When scheelite-type LuVO4 (space group I41/a) (-0.8% biaxial strain in the (001) plane) is calculated with DD-RSH-CAM, the calculated lowest direct band-gap energy E_dir is 5.569 eV. As measured, unstrained LuVO4 (I41/amd) has a band gap of 3.8 eV (single crystal).